Calculated properties

[r²SCAN] interstitial N in a stack of amorphous HfO2 between TiN(111) electrodes with 5.2 more O per nm², 1.6 Å from the electrode's outer plane at interface 1, 8.6×10¹³ per cm² (remark: one site in one model; the defect moves or rebonds away from this site; includes a wider rearrangement of the stack; not checked against measurements): formation energy at the Fermi energy of the electrode, using the N₂ molecule as the chemical potential reference = -3.82 eV